Computed values

## Sn2SrBaSe4 (P2/m, monoclinic)
PET-OMat-S (machine-learned potential) results
Hill shear modulus: 23.80 GPa
Hill Young's modulus EH: 60.41 GPa
Poisson's ratio (Voigt–Reuss–Hill average): 0.269
aggregate compressional wave velocity VP: 3.829 km s⁻¹
speed of sound (shear waves, polycrystal): 2.153 km s⁻¹
Debye temperature ΘD from the average sound velocity: 225.9 K

## TaRu2 (P63/mmc)
r2SCAN+SOC results
atomic volume: 15.0 Å3/atom

## ordered Sn1.5Ge0.5O3 (R3, rhombohedral)
r2SCAN+rVV10 results
formation enthalpy: -1.61 eV atom⁻¹

## Ta2Se (P4/nmm, tetragonal), -2.4% strain along the [110] axis, no transverse cell relaxation
HSE06+D3(BJ) results
electronic DOS in a window of about ±0.2 eV centered on the Fermi energy: 0.377 states/eV per atom
E(ε) − E(0): 12.58 meV per atom
axial stress under uniaxial loading (tensile positive): -10.26 GPa

## orthorhombic GeS (Pnma, orthorhombic)
DFT (LDA) results
remark: doubtful: it relaxed to a cell whose proportions differ from the given one's by over 8%; without LO-TO splitting
highest Γ-point phonon frequency: 315 cm-1

## ilmenite-type TiNiO3, -1.5% strain along the [0001] axis, no transverse cell relaxation
SevenNet-l3i5 (machine-learned potential) results
remark: not the ground state
lowest ω_opt(Γ) (< 0 if imaginary): 172.6 cm-1

## Sn3Ti2S7Se3 (P3m1, trigonal), +1.5% [11-20] uniaxial strain
PET-OMAD-S+D3(BJ) (machine-learned potential) results
remark: without LO-TO splitting
highest Γ-point phonon frequency: 364 cm-1

## C3Si5 (R3m)
DFT (PBEsol) results
formation enthalpy: 0.02 eV atom⁻¹

## Be2GeSiAs4 (I-4)
DFT (r2SCAN) results
average electron effective mass: 0.31 m0

## AlAuNi2 (P4/mmm, tetragonal)
HISS results
electronic DOS in a window of about ±0.2 eV centered on the Fermi energy: 0.142 states/eV per atom

## BeHgGeS4 (I-4)
DFT (PBEsol) results
calculated lowest direct bandgap: 1.573 eV

## TaCu3S2Te2 (Cmm2, orthorhombic)
DFT (r2SCAN) results
remark: without LO-TO splitting
highest Γ-point phonon frequency: 409 cm-1

## In4BiCu (P4/mmm, tetragonal)
DFT (r2SCAN) results
electronic DOS in a window of about ±0.4 eV centered on the Fermi energy: 0.394 states/eV per atom
highest zone-center phonon frequency of the computed cell: 164.2 cm-1

## ZnRb2GeSe4 (I-42m, tetragonal), -3% (100) biaxial strain
DFT (PBEsol) results
lowest ω_opt(Γ) (< 0 if imaginary): 47.31 cm-1
mean high-frequency relative permittivity: 5.936
long-wavelength index of refraction (isotropic average): 2.437

## Zn3CdSe3Te (Pmm2, orthorhombic)
DFT (r2SCAN) results
remark: without LO-TO splitting
highest Γ-point phonon frequency: 221 cm-1

## NiAlGe (F-43m), +1.6% uniaxial strain along [110]
DFT (r2SCAN) results
atomic volume: 14.7 Å3/atom